DFT results

Ta3Pd (Pm-3n) by MACE-MPA-0 (machine-learned potential) → ΔH$_{f}$ -0.16 eV atom⁻¹